Calculated properties

ωB97M-V with measured sublimation enthalpies and rev-vdW-DF2's formation energy of the solid run on reaction 5 TiCpCl3(g) + 63/2 SiH2I2(g) → Ti5Si3(s) + 5 CpH(g) + 21 SiHI3(g) + 15/2 SiCl2(g) + 37/2 H2(g) (remark: this method missed its lab check) finished: ΔH_rxn(298 K) = 12.20 eV
optB88-vdW//rev-vdW-DF2 run on CH3NH adsorbed on Al/Cu-terminated η2-CuAl(001) (axes b < c < a) (remark: the same calculation in rev-vdW-DF2 missed its lab check) finished: formation energy referenced to gas-phase CH4, NH3 and H2 = -0.44 eV
HSE06-D3(BJ)//r2SCAN+rVV10 run on otherwise bare InAs(110), reaction C2H5* → H* + C2H4(g) (β-hydride elimination; the group's β H atom goes to a surface As atom that is three or more bonds from its site) at two bonded surface atoms (In-C2H5 and bare As), in-plane supercell area 1.57 nm² (remark: not checked against measurements) finished: ΔE‡ (from the start of the path) = 1.43 eV, reverse barrier from the adsorbed products = 0.88 eV
harmonic transition-state theory on optB88-vdW//rev-vdW-DF2 run on reaction SiH3CH3* → CH3* + SiH3* on Ni-terminated δ-Ni2Si(100) (axes b < a < c) precovered with 13.4 Si per nm², slab cell with a surface area of 1.05 nm² (remark: the same calculation in rev-vdW-DF2 missed its lab check on clean surfaces' barriers; the surface itself rearranges) finished: 200 °C forward rate constant, log10(k/s⁻¹) = -6.0, 300 °C forward rate constant, log10(k/s⁻¹) = -3.0, 400 °C forward rate constant, log10(k/s⁻¹) = -0.8, log₁₀(k_−1/s⁻¹), reverse step, per site with θ = 1 for each reacting adsorbate, T = 300 °C = -12.4, log10 of the reactive uptake coefficient per gas-surface collision at T = 300 °C = -14.0
HSE06 ΔSCF on r2SCAN geometries run on amorphous In-Ga-Zn oxide (In:Ga:Zn = 1:1:2), O atom (neighbours Ga at 1.81 Å (which has 4 O), Ga at 1.89 Å (4 O), Zn at 1.95 Å (4 O); 3.24 Å from the defect) at an O vacancy with one H 2.4 Å away (charge -1; as H on metal; the missing O was bonded to 1 In, 1 Ga and 2 Zn; the metals nearest to the vacant site are Zn at 1.5 Å, Zn at 1.6 Å, In at 2.0 Å, Ga at 3.0 Å and Ga at 3.6 Å) (remark: not checked against measurements; a learned potential made the glass; it may ionize in a larger cell; metals trap two of the electrons, and in HSE06 such forms are almost never as stable as charge +1; includes a lasting rearrangement of the glass; without the cell's charged background, about 0.2 eV higher per unit of positive charge) finished: XPS chemical shift ΔEb of the O 1s level relative to its mean in the defect-free film = 0.16 eV
DD-PBE0 on HSE06 geometries run on corundum (Al2O3), Ta_i, charge -1, spin 1, about C1 symmetry, nucleus: Ta with 5 O at 2.14 to 2.23 Å and 2 Al at 2.34 Å, part of the defect and with the most spin (remark: transition-metal guests' couplings missed their lab check; this charge is never the stable one; the ground state is unsure; much of the isotropic part may be the PAW potential's error; the PAW potential made test molecules' isotropic parts too large; the orbital term is left out, and may be large; the isotropic part lacks core polarization) finished: Fermi contact term of the ¹⁸¹Ta hyperfine coupling = -299 MHz
BEEF-vdW on rev-vdW-DF2 geometries run on clean β-Ga2O3(010) slab, ordered monolayer of C6H6O (R-OH → RO* + H*, R = phenyl, H* on a surface anion) (remark: this kind of calculation missed its lab check; at one density or more, includes a rearrangement of the surface) finished: optimal packing density among 1.46, 2.91 and 4.37 (lowest energy per molecule) = 1.46 molecules/nm²
binary-encounter-Bethe (BEB) theory on G0W0 levels//ωB97X-D3(BJ) run on gaseous ScI, name: scandium monoiodide (remark: not checked against measurements; a ground state's spin is unsure) finished: peak value of the total electron ionisation cross-section Q_ion = 11.4 Å², electron energy at the peak of the ionisation cross section = 48 eV
PBEsol (partly with r2SCAN force constants) + T-matrix and Boltzmann transport run on zinc-blende ZnSe in No. 216, Ge_Zn, charge state +2, free-carrier scattering neglected (remark: the same calculation in r2SCAN missed its lab check on dopants that give free carriers; the defect's scattering is probably a little low; the change in the bonds probably reaches beyond the atoms calculated) finished: defect concentration for a 10% reduction in lattice thermal conductivity at 300 K = 5.5e+19 cm⁻³, defect concentration for a 50% reduction in lattice thermal conductivity at 300 K = 9.6e+20 cm⁻³
transition-state theory on PBEsol with r2SCAN+rVV10's prefactor run on a single Ga adatom on Cu(100) (remark: the same calculation in r2SCAN+rVV10 missed its lab check on barriers) finished: per-path rate constant for hopping in the lowest-barrier direction at 25 °C = 92000 s⁻¹, per-path rate constant for hopping in the lowest-barrier direction at 100 °C = 3.2e+06 s⁻¹, per-path rate constant for hopping in the lowest-barrier direction at 250 °C = 1.8e+08 s⁻¹, per-path rate constant for hopping in the lowest-barrier direction at 400 °C = 1.7e+09 s⁻¹
HSE06 hybrid DFT run on •In≡P2O dangling bond with an added F, near the HfO2/InP(001) interface with In termination, InP side of interface 2 with HfO2 (lower InP(001) face, cation-terminated), distance 1.0 Å (remark: one site in one model; the site was built around H, so may be tight; a lower structure may be missing; not checked against measurements) finished: energy cost of removing the bound F as a free atom with EF at the conduction band edge of InP = 4.35 eV
r2SCAN-D4//ωB97X-D3(BJ) run on the gas-phase dissociative ionization e⁻ + AsMe2(OtBu) → AsMe2⁺ + OtBu + 2 e⁻ (remark: not checked against measurements) finished: reaction threshold energy from thermochemistry at 0 K = 10.87 eV
PBEsol (partly with r2SCAN force constants) + T-matrix and Boltzmann transport run on ZnInGaO4 in No. 160, Sb_Ga, ordered host, 1×10²⁰ defects per cm³ in charge state +2, excluding free-carrier scattering (remark: the same calculation in r2SCAN missed its lab check on dopants that give free carriers; the defect's scattering is probably a little low; the real, disordered material conducts heat much less well) finished: lattice contribution to the thermal conductivity in the c direction at 300 K = 15.6 W/(m·K)
r2SCAN+rVV10 run on hydrogenated amorphous silicon carbonitride (SiCN:H) with 21% H (modelled as Si46N32C26H28), reaction Si-H + HBr → Si-Br + H2 of one molecule with one Si-H bond, at one 1.49 Å bond picked for a low product, with the attacked Si bonded to 1 H, 2 N and 1 C, and the leaving H to 1 Si, with the molecule beside it, before it reacts (remark: the glass is a bond-switching model) finished: partial charge of the attacked silicon from Bader analysis = 2.87 e, leaving H Bader charge = -0.64 e, net Bader charge on the reacting molecule's Br = -0.23 e, Bader charge q(H) of the transferred atom = 0.17 e
HSE06+rVV10 on r2SCAN+rVV10 geometries run on lone cadmium atom on a free-standing one-layer 1H-MoSe2 membrane with a small pore of two neighbouring missing Se columns (remark: the same calculation in r2SCAN+rVV10 missed its lab check) finished: E_ads at the most favorable site, referenced to the isolated atom, positive for binding = 1.30 eV, energy of the transition state for crossing the sheet, with the free atom as zero = -0.24 eV, relative energy of the deepest site (zero: adatom on pristine sheet) = -1.04 eV, saddle-point energy for permeation through the sheet, relative to an adatom on the pristine sheet = 0.02 eV
r2SCAN meta-GGA run on NiSi in No. 62, freestanding (100) thin film (t = 1.28 nm), 20 atomic planes, both surfaces ending in Si 0.87 Å above the adjacent Ni plane as cut, ordered N overlayer adsorbed on the upper surface at 5.4 atoms nm⁻², current in the [010] direction at 300 K, from atomic-sphere projections (remark: partly reconstructed from the ideal cut; magnetic here, unlike the bulk, perhaps spuriously; functionals differ widely on its moments) finished: fraction of the ballistic conductance carried by layer 12 from the top (Si) = 1.4 %, fraction of the ballistic conductance carried by layer 13 from the top (Si) = 1.4 %, fraction of the ballistic conductance carried by layer 14 from the top (Ni) = 6.8 %, fraction of the ballistic conductance carried by layer 15 from the top (Ni) = 5.6 %, fraction of the ballistic conductance carried by layer 16 from the top (Si) = 1.9 %, fraction of the ballistic conductance carried by layer 17 from the top (Si) = 1.6 %
HSE06 on r2SCAN geometries run on amorphous indium gallium zinc oxide with an atomic ratio of In:Ga:Zn = 2:1:2, O atom (bonded to 1 In, 1 Ga and 2 Zn; 3.05 Å from the defect) at interstitial H (charge -1; as H on metal; nearest metals Zn at 1.6 Å, In at 2.1 Å, In at 2.6 Å, In at 3.0 Å and In at 3.4 Å) (remark: such values missed their lab check; a learned potential made the glass; usually not the lowest form at this charge) finished: C_Q(¹⁷O) = 2.09 MHz
DFT-LDA run on perovskite SrZrO3 with 1 Zn for Zr and 2 La for Sr in 8 formula units, lowest arrangement found, stress-free, space group P1, pseudocubic axes a ≤ b ≤ c (remark: not checked against measurements; the cell is polar, so this may be a frozen ferroelectric's response; includes local shifts around the defects) finished: ionic contribution to the polarization based on formal charges = 4.6 μC cm⁻²
r2SCAN meta-GGA run on amorphous In-Zn-O with In:Zn = 1:1, O atom (bonded to 2 In and 2 Zn at 1.97 to 2.24 Å), sample 5, generated by quenching, no defect introduced (remark: such values missed their lab check; a learned potential made the glass; the sign means little, as η is near 1) finished: C_Q(¹⁷O) = -1.06 MHz, ηQ = 0.90
r2SCAN meta-GGA run on diffusive transport of silicon along the Ir(111)/TiN(111) coincidence interface (TiN terminated by N), 16:13 coincidence cell, rotation angle 13.9°, TiN strained by 0.8% and 0.8% (remark: this method missed its lab check; an idealized interface) finished: energy of substitutional Si relative to the lowest-energy Si configuration there = 0.00 eV, ΔE(Si_Ir–V_Ir) vs. the lowest-energy Si configuration there = 0.65 eV, E(Si interstitial or interstitialcy) − E(most stable Si state there) = 0.23 eV
r2SCAN meta-GGA run on amorphous In-Ga-O with In:Ga = 1:1, In atom (bonded to 6 O; 2.85 Å from the defect) at an O vacancy with one H 3.0 Å away (charge +1; as H on metal; the missing O was bonded to 2 In and 2 Ga; the metals nearest to the vacant site are In at 2.2 Å, Ga at 2.4 Å, Ga at 2.4 Å, In at 2.8 Å and Ga at 3.4 Å) (remark: such values missed their lab check, which had only other elements; a learned potential made the glass) finished: ¹¹⁵In quadrupole coupling C_Q (eQV_zz/h) = -299 MHz, ηQ = 0.48
HSE06 hybrid DFT run on 4H-SiC, Cd_Si, 4H polytype, charge -1, spin 1/2, on the hexagonal site of Si, about C1 symmetry, nucleus: Cd with 4 C at 2.13 to 2.22 Å, part of the defect, 2.22 Å from the atom with the most spin finished: Voronoi spin population of the atom = 0.076 electrons, s-orbital spin population in the atom's PAW sphere = -0.009 electrons, local p-channel spin population (PAW-sphere projection) = 0.061 electrons, d contribution to the site's PAW-sphere spin magnetisation = 0.036 electrons, f-projected spin magnetization within the atom's PAW sphere = 0.003 electrons
HSE06 ΔSCF on r2SCAN geometries run on β-Si3N4 in No. 176, Pt_Si, charge -2, atom: N with 2 Si at 1.67 to 1.69 Å and 1 Pt at 2.01 Å, 2.0 Å from the defect (remark: such values missed their lab check; the ground state's spin is unsure) finished: N 1s binding energy shift with respect to the corresponding site in the pristine bulk = -1.74 eV, N 1s BE shift referenced to the mean over N sites in the pristine host = -2.04 eV
rev-vdW-DF2 on r2SCAN+rVV10 geometries run on amorphous Na2Si2O5, reaction Si-O + HF → Si-F + H-O of one molecule with one Si-O bond, at one 1.64 Å bond picked as typical, with the attacked Si bonded to 4 O, and the leaving O to 2 Si at an angle of 130° to the bond (remark: barely checked against measurements; a learned potential made the glass; other bonds change too; probably about 0.2 eV too low, to judge by coupled cluster on molecules; the search is unsure in glasses with a metal; the highest of 2 saddles; includes the molecule's move from another atom, where it may react more easily) finished: activation energy Ea from the lowest-energy pre-reaction state at the bond = 1.72 eV